With r2SCAN+rVV10, we obtain for a neutral Ge vacancy in CoFe<sub>4</sub>Ge<sub>2</sub> (R-3m) (relative to the pure elements, supercell of 28 atoms) (remark: doubtful: it includes the strain energy of another functional's geometry) a formation energy E<sub>f</sub> of 1.86 eV.

Calculations on a neutral Si-on-Ti antisite (site 3 of 3) in HfTi3Si2C6 (P3m1) (48-atom cell, from the pure elements) with DFT-PBEsol yield a formation energy E<sub>f</sub> of 0.43 eV.

Calculations on neutral O in an interstitial position in In<sub>2</sub>ZnZr<sub>3</sub> (P4/mmm) (relative to the pure elements, supercell of 24 atoms) with DFT-HSE06 (remark: doubtful: it includes the strain energy of another functional's geometry) yield a formation energy E<sub>f</sub> of -3.39 eV.

With DFT-r2SCAN, we obtain for a neutral Cr antisite on the Ir site (site 2 of 2) in Ir<sub>6</sub>CrTi (P-6m2) (relative to the pure elements, supercell of 24 atoms) (remark: doubtful: the cells may be in different spin or electronic states, so their differences needn't come from the stated change) a formation energy E<sub>f</sub> of 0.21 eV.

Calculations on a neutral Pt antisite on the Ni site (next to 4 Co, 4 Ni and 4 Pt) in Ni<sub>4</sub>PtCo<sub>2</sub>Fe (P4mm) (relative to the pure elements, supercell of 32 atoms) with PET-OMat-S (machine-learned potential) yield a formation energy E<sub>f</sub> of 0.18 eV.

Calculations on neutral Li in an interstitial position in SnBa<sub>2</sub>Te<sub>3</sub> (P-3m1) (relative to the pure elements, supercell of 24 atoms) with DFT (LDA) (remark: doubtful: it includes the strain energy of another functional's geometry) yield a formation energy E<sub>f</sub> of -0.44 eV.

Calculations on a neutral Cu vacancy (site 2 of 3) in Cu<sub>2</sub>O<sub>3</sub> (Cmmm) (30-atom supercell, Cu-rich conditions) with DFT-PBEsol (remark: doubtful) yield a formation energy E<sub>f</sub> of 3.71 eV.

Calculations on a neutral As interstitial in La2Ir4GeAs3 (P-4m2) (30-atom cell, from the pure elements) with DFT-r2SCAN yield a formation energy E<sub>f</sub> of 3.35 eV.

Calculations on a neutral Bi vacancy in RbInBiH (R3m) (32-atom cell, from the pure elements) with r2SCAN+D3(BJ) yield a formation energy E<sub>f</sub> of 2.08 eV.

With r2SCAN+SOC, we obtain for a neutral Nb vacancy (site 1 of 3) in Nb7Rh (R-3m) (32-atom cell, Rh-rich) (remark: doubtful: it includes the strain energy of another functional's geometry) a formation energy E<sub>f</sub> of 3.27 eV.

Calculations on a neutral Fe vacancy in Pb<sub>2</sub>FeLiO<sub>6</sub> (R3) (relative to the pure elements, supercell of 40 atoms) with r2SCAN+rVV10 (remark: doubtful: it includes the strain energy of another functional's geometry) yield a formation energy E<sub>f</sub> of 4.94 eV.

With rev-vdW-DF2, we obtain for a neutral Nb antisite on the As site in Nb<sub>5</sub>SiAs<sub>2</sub> (C2/c) (relative to the pure elements, supercell of 32 atoms) (remark: doubtful: it includes the strain energy of another functional's geometry) a formation energy E<sub>f</sub> of 2.42 eV.